Calculations on a vacant Se site in 2H-WSe$_2$ (spin-polarized, total moment 0 μB at charge state 0 and 1 μB at charge state -1) with r2SCAN (remark: such energies were too low in their lab check) yield a vertical photoionization energy for electron emission from charge state -1 of 0.22 eV, a vertical emission energy for radiative hole capture at charge state -1 of 0.86 eV and a vertical photoionization energy for hole emission from charge state 0 of 1.07 eV.

With r2SCAN+rVV10, we obtain for a rearranged, initially bare monoclinic HfO$_2$(001) surface at an adsorbed HBr coverage of 11.4 nm⁻² (simulation cell with a 1.05 nm² cross-section parallel to the surface) (remark: a rebuilt layer, which a real surface needn't reach) a vacuum level shift relative to the unmodified surface, referenced to the electrostatic potential deep in the slab of 0.38 eV.

Calculations on SiCl$_3$* on SiCl-precovered Ni-terminated δ-Ni$_2$Si(100) (cell axes ordered b < a < c, 3.8 SiCl per nm²) (1.05 nm² of surface per periodic cell) with optB88-vdW//rev-vdW-DF2 (remark: the same calculation in rev-vdW-DF2 missed its lab check on clean surfaces) yield a formation energy referenced to gas-phase HCl, SiH$_4$ and H$_2$ of -4.15 eV and an adsorption energy difference from the bare surface (positive if weaker) of -0.12 eV.

Calculations on Nb at the Ti position in macedonite (TiPbO$_3$) with HSE06 (remark: a less sure level; may be too deep; less sure for a partly filled d or f shell; the host's gap is unsure; this method missed its lab check) yield a donor ionization energy (+/0) of 0.29 eV.

With HSE06, we obtain for Al on Ga's site next to B on Ga's site in wurtzite GaN [P63mc] (charge +1, spin 1/2, about Cs symmetry, nucleus: Ga with 4 N at 1.93 to 2.05 Å, 5.21 Å from the atom with the most spin) a ⁶⁹Ga quadrupole coupling constant of 24.7 MHz, an asymmetry parameter η of 0.04, a spin density integrated over the atom's Voronoi cell of 0.001 electrons, a PAW-sphere p spin population of the atom of 0.001 electrons and a N$_d$↑ − N$_d$↓ in the atom's PAW sphere of 0.001 electrons.

Calculations on an ordered monolayer of the carboxylic acid C13H23F3O2 (R-COOH → RCOO* + H*, R = 12,12,12-trifluorododecyl, H* on a surface anion) on adsorbate-free monoclinic ZrO$_2$($\bar{1}$11) surface (4.51 × 10¹⁴ molecules/cm², 2 per cell) with r2SCAN+rVV10 on rev-vdW-DF2 geometries (remark: this kind of calculation missed its lab check; such changes were mostly too negative) yield a ΔWF upon coating (vacuum-level offset, band bending not included) of 1.51 eV.

Calculations on Ga on Si's site in IrSi [Pnma] with RPBE on r2SCAN geometries (remark: not checked against measurements) yield a defect formation energy of dissolved Ga, chemical potentials fixed by bulk Ga and bulk Si of 0.85 eV.

With rev-vdW-DF2, we obtain for the reaction Ti(N(CH3)2)4* → Ti(CH3NCH2)(N(CH3)2)3* + H* on Si/Ti-terminated Ti5Si3(0001) (remark: this method missed its lab check; the program warned about an electronic state) a reaction barrier measured from the adsorbed reactant of 0.59 eV and an E$_{TS}$ − E(gas-phase reactant) of -2.69 eV.

Calculations on the reaction Ga(C2H5)3(g) → Ga(C2H5)2* + C2H5* (dissociative adsorption; Ga(C2H5)2 goes to the N atom and C2H5 to the Al atom) at two top atoms that face each other across a trough (bare Al and bare N) on clean AlN (10$\bar{1}$0) (cell cross-section 1.23 nm² parallel to the surface) with HSE06-D3(BJ)//r2SCAN+rVV10 (remark: not checked against measurements) yield a ΔE$_{ads}$ before reaction (negative if bound) of -2.91 eV and a reaction energy ΔE, separated reactants → product of -2.64 eV.

With RPBE//rev-vdW-DF2, we obtain for CO-precovered Ru(0001) (7.9 CO per nm²) with adsorbed (CH$_3$)$_3$CNH$_2$ (1.02 nm² of surface per periodic cell) (remark: the same calculation in rev-vdW-DF2 missed its lab check on clean surfaces) a chemisorption or physisorption energy (negative if bound) of 0.50 eV and an adsorption energy difference from the bare surface (positive if weaker) of 0.80 eV.

With LAK on r2SCAN geometries, we obtain for an O atom (bonded to 4 In; 3.57 Å from the defect) at an O vacancy (charge +2; the missing O was bonded to 4 In; nearest metals In at 2.2 Å, In at 2.4 Å, In at 2.7 Å, In at 2.8 Å and In at 3.5 Å) in amorphous oxide with a metal composition of In:Ga:Zn = 10:1:1 (remark: such values missed their lab check; a learned potential made the glass) a ¹⁷O quadrupolar coupling constant C_Q of -1.07 MHz.

Calculations on an Al atom (bonded to 5 O at 1.83 to 2.03 Å; 1.8 Å from the defect's centre; 1.7 Å into the amorphous Al2O3 from the interface) at an O vacancy (charge +2; 0.1 Å into the amorphous Al2O3 from the interface) in a stack of a-ZrO$_2$-coated a-Al$_2$O$_3$ with r2SCAN ΔSCF on HSE06 geometries (remark: atoms' shifts narrowly missed their lab check; one small model of the interface; includes a wider rearrangement of the stack; atoms move off their sites; the defect has rebonded away from its first site; the frozen core made Al's shifts 12% off in test molecules) yield a defect-induced shift in the Al 2p binding energy of the same atom of 0.66 eV.

Calculations on a Ga atom (neighbours O at 1.84, 1.87 and 1.89 Å; H at 1.52 Å; nearest metal Zn at 2.97 Å; 1.52 Å from the defect) at an O vacancy with one H 3.7 Å away (charge -1; as H on metal; the missing O was bonded to 1 In, 1 Ga and 2 Zn; the metals nearest to the vacant site are Ga at 1.2 Å, Ga at 1.7 Å, Ga at 2.8 Å, Zn at 3.0 Å and In at 3.3 Å) in amorphous InGaZnO$_4$ quenched at 3 K/ps with LAK ΔSCF on r2SCAN geometries (remark: not checked against measurements; a learned potential made the glass; it may ionize in a larger cell; metals trap two of the electrons, and in HSE06 such forms are almost never as stable as charge +1; without the cell's charged background, about 0.2 eV higher per unit of positive charge) yield a XPS chemical shift ΔE$_b$ of the Ga 2p level relative to its mean in the defect-free film of 0.00 eV.

Calculations on C at the O position complexed with Ga at the In position in bixbyite In$_2$O$_3$ [Ia$\bar{3}$] (charge +2, C1 symmetry, local vibrational mode: the 3rd highest of 3 found about its light atoms, mainly a stretch of Ga-C) with r2SCAN yield a fraction of the mode's kinetic energy on an O atom 1.27 Å from the defect's C (larger fraction of 2 such atoms) of 0.36, a fraction of the mode's kinetic energy on an O atom 1.27 Å from the defect's C (smaller fraction of 2 such atoms) of 0.35, a fractional contribution of the defect's carbon atom to the kinetic energy of the mode of 0.26, a kinetic energy fraction of the mode localized on a Ga neighbor at 1.90 Å from the defect C of 0.03 and a vibration angle of the defect's C atom from a ⟨100⟩ direction of 13 degrees.

With G0W0@ωB97X-D3(BJ)//ωB97X-D3(BJ), we obtain for gaseous RuO2Cl2 (name: dichlorodioxoruthenium) (remark: not checked against measurements) a BE of occupied level 7 (levels counted from the highest, degeneracies grouped) of 13.8 eV, a BE of occupied level 8 (levels counted from the highest, degeneracies grouped) of 15.3 eV, a BE of occupied level 9 (levels counted from the highest, degeneracies grouped) of 15.4 eV, a BE of occupied level 10 (levels counted from the highest, degeneracies grouped) of 16.6 eV, a BE of occupied level 11 (levels counted from the highest, degeneracies grouped) of 16.8 eV and a BE of occupied level 12 (levels counted from the highest, degeneracies grouped) of 17.2 eV.

With RPBE//rev-vdW-DF2, we obtain for SiH$_3$Cl* dissociation to SiH$_3$* + Cl* on the (110) face of Si-terminated Mo$_3$Si carrying 3.7 N(CH$_3$)$_2$ per nm² (1.35 nm² of surface per periodic cell) (remark: an adsorbed state may be short-lived; the layer rearranges into a higher form than its reference, and a lower one may exist; the search may have missed a lower arrangement of the layer; the top lies below the separated reactants or products) a reaction barrier measured from the adsorbed reactant of 0.66 eV.

Calculations on the etch step (*O)3SiCl + HF(g) + H2O(g) → (*O)2SiClF + *OH + H2O(g) (HF breaking the Si-O back bond, with H2O as the proton's relay) on (101) face of low cristobalite (SiO$_2$) bearing 4.9 Cl atoms per nm² (computational cell spanning 1.63 nm² in the surface plane) with rev-vdW-DF2//r2SCAN+rVV10 (remark: r2SCAN+rVV10 missed its lab check on barriers) yield a reaction barrier measured from the adsorbed initial state of 1.01 eV and an E(TS) − E(separated reactants) of 0.27 eV.

With rev-vdW-DF2//r2SCAN+rVV10, we obtain for the reaction Sn* + F* + CH3SH(g) → Sn(SCH3)* + HF(g) at a top Sn atom (originally bonded to 5 O and 1 F) on fluorinated rutile SnO2(110), with 9.3 F per nm² (1.29 nm² cell) (remark: not checked against measurements; a structure isn't fully relaxed; its electronic state is in doubt; sensitive to the slab's thickness) an energy change on ligand uptake of -0.32 eV.

With PBEsol on rescaled r2SCAN geometries, we obtain for an extra N atom in amorphous TiN (mean over cells, most stable site half filled in equilibrium with ideal N2 gas) (remark: not checked against measurements; a most stable site has a host atom moved to another place, and a lower one may have been missed; a learned potential made the glass) a log10 of the gas pressure in bar at 25 °C of -66.2, a log10 of the gas pressure in bar at 100 °C of -51.1 and a log10 of the gas pressure in bar at 400 °C of -24.4.

With G0W0@ωB97X-D3(BJ)//ωB97X-D3(BJ), we obtain for gaseous SbCl3(NMe3) (name: trichloro(trimethylamine)antimony) a BE of occupied level 1 (levels counted from the highest, degeneracies grouped) of 9.3 eV.

With r2SCAN ΔSCF on HSE06 geometries, we obtain for an O atom (bonded to 2 Si at 1.62 to 1.67 Å with an angle of 137°; 3.2 Å from the defect's centre; 0.8 Å into the amorphous SiO2 from the interface) at interstitial H (charge -1; 2.4 Å into the amorphous SiO2 from the interface) in a stack of SiO$_2$-covered Si(111) (remark: atoms' shifts narrowly missed their lab check; one small model of the interface; a bond of the stack has broken) a defect-induced shift in the O 1s binding energy of the same atom of -0.33 eV.

Calculations on a free-standing (11$\bar{2}$0) slab, 0.64 nm thick, of IrAl$_3$ [P6$_3$/mmc] (3-atomic-layer-thick film) with RPBE on rescaled r2SCAN geometries (remark: this method missed its lab check on elements' work functions) yield a Φ of 4.49 eV.

Calculations on O2 adsorbed on bare Nb(110) (coverage 0.81 per nm², reacted: split into 2 × O (on Nb), 1 O-O bond opened) with rev-vdW-DF2 (remark: the same calculation in r2SCAN+rVV10 missed its lab check) yield an adsorption energy of the reacted state relative to the gas-phase molecule (negative if exothermic) of -9.74 eV.

Calculations on the aqueous cleavage of the Ge-Ge bond of GeH(OH)2-GeH3 (a cluster model of germanium) by acid hydrolysis with H3O⁺ (3 further explicit waters, etchant at 1 mol/L, direct path with no adduct) with ωB97M-V/SMD//B3LYP-D4 (remark: this method missed its lab check; probably too high, as the hydronium must stay beside the bond; ωB97M-V's barriers for Ge and SiGe are far above those from measured etch rates) yield a contribution of the gas-phase electronic energy to Δ‡G at T = 25 °C of 227.4 kJ/mol, a continuum solvation correction ΔΔG_solv to the free-energy barrier at 25 °C of -102.2 kJ/mol, a vibrational zero-point term in the activation Gibbs energy at T = 25 °C of 7.4 kJ/mol, a thermal enthalpy correction to ΔG‡ (excluding ZPE) at 25 °C of -7.9 kJ/mol and a ΔG‡ − ΔH‡ at 25 °C (entropic term, −TΔS‡) of 68.7 kJ/mol.

With r2SCAN+rVV10, we obtain for a Hf atom (bonded to 4 O, and to 2 Cu of the surface) of intact adsorbed Hf(OtBu)4 on clean Cu(111) (adsorbed at a surface density of 0.67 × 10¹⁴ per cm²) a shortest Hf–O bond length of 1.91 angstrom, a Hf-O bond length (max) of 2.11 angstrom, a Hf–Cu(surf) bond length of 2.94 angstrom and a perpendicular height above the outermost heavy atom of the adsorbate-free substrate of 2.6 angstrom.

With LAK on r2SCAN geometries, we obtain for an O atom (neighbours Zn at 1.89 Å (which has 3 O), Zn at 1.95 Å (4 O), Zn at 1.98 Å (4 O), Zn at 2.03 Å (4 O); 3.03 Å from the defect) at an O vacancy with one H 2.6 Å away (charge +1; as H on metal; the missing O was bonded to 1 In and 3 Zn; the metals nearest to the vacant site are Zn at 2.4 Å, Zn at 2.6 Å, Zn at 2.7 Å, In at 2.9 Å and Zn at 3.1 Å) in amorphous InZnO_x (In/Zn = 1/5) (remark: such values missed their lab check; a learned potential made the glass; includes a lasting rearrangement of the glass) a ¹⁷O quadrupolar coupling constant C_Q of 3.29 MHz and an electric field gradient asymmetry parameter of 0.59.

With PW6B95-D3(BJ)//ωB97X-D3(BJ), we obtain for SiH$_2$(OCH$_3$)$_2$ + AlH$_3$ → SiH$_3$OCH$_3$ + AlH$_2$(CH$_3$O) (gas-phase ligand exchange) (remark: not checked against measurements) an enthalpy change from reactants to products at 298 K of -25.9 kJ/mol.

With r2SCAN ΔSCF on r2SCAN+rVV10 geometries, we obtain for a surface Ta atom (bonded to H and 10 Ta; level with the adsorbate-free surface's top heavy atom; one of 2 alike) beside reacted SiH(NMe2)3 (split into C6H18N3Si (on Ta) and H (on Ta)) on bare Ta(110) (coverage 0.81 per nm²) (remark: its lab check passed, but had no case like this; other products may be lower) a binding energy of the Ta 4f7/2 photoemission line (zero at the Fermi level, calibrated using one measured line) of 22.05 eV, a Ta 4f7/2 binding energy shift relative to the substrate peak of 0.48 eV, a Ta 4f7/2 BE shift from the substrate line (initial-state part only) of 0.59 eV and a ΔBE_final(Ta 4f7/2) vs. substrate peak of -0.11 eV.

Calculations on one impact of a neutral 25 eV Kr atom on p(2×2)-reconstructed Si(100) (initially bare, buckled dimers) after an uptake of 10.2 Cl atoms nm⁻² (incident along the surface normal, aim point 0.1 Å from the topmost Si, trajectory 1.85 Å from Cl (1.0 Å above the top) and 0.10 Å from a top Si, T = 0 K, at peak force on the projectile) with r2SCAN molecular dynamics (remark: one trajectory, not a mean) yield a force acting on the projectile of 25.4 eV/Å, a r$_{NN}$(projectile–Si) of 1.81 angstrom, a projectile depth below the topmost host atom (negative if above) of -1.58 angstrom and a projectile kinetic energy of 5.54 eV.

Calculations on extra O atom at an interstitial site near the amorphous HfO$_2$/amorphous In$_2$O$_3$ interface (inside the amorphous In$_2$O$_3$ film, 6.8 Å off interface 1, +2 state bonded to 1 indium and 2 oxygen, -2 state bonded to 4 indium) with HSE06 (remark: one site in one model; shallow levels aren't counted; the defect moves or rebonds away from this site; its depth differs with its charge) yield a stable charge state at the a-In$_2$O$_3$ VBM of 2 e and a defect charge state with the Fermi level at the conduction band edge of amorphous In$_2$O$_3$ of 0.00 e.

With r2SCAN, we obtain for Ti at the Si position complexed with a vacant C site in 4H-SiC (4H polytype, charge -2, on the C site with 4 Si at 1.88 to 1.90 Å and the Si site with 4 C at 1.88 to 1.89 Å, atom: Ti with 3 C at 2.12 to 2.19 Å and 3 Si at 2.59 to 2.64 Å, part of the defect) a ground-state partial charge on titanium from Bader analysis of 1.54 e.

With r2SCAN + T-matrix and Boltzmann transport, we obtain for vanadium at the Si position in β-Si$_3$N$_4$ (defects of charge +1, no scattering by free electrons or holes, mean over crystal directions) (remark: this method missed its lab check on dopants that give free carriers; the defect's scattering is probably a little low; this method makes the pure crystal's conductivity far too high) a 300 K lattice thermal conductivity at a defect density of 1E17 cm-3 of 205 W m-1 K-1, a phonon heat conductivity for 1 × 10¹⁸ defects per cubic centimetre at 300 K of 203 W m-1 K-1, a κ$_L$ at 300 K with 1 × 10¹⁹ defects/cm³ of 187 W m-1 K-1, a lattice thermal conductivity (LTC) with 1 × 10^20 defects/cm^3 at T = 300 K of 122 W m-1 K-1 and a phononic thermal conductivity at 300 K with 1 × 10²¹ defects per cubic centimetre of 50.9 W m-1 K-1.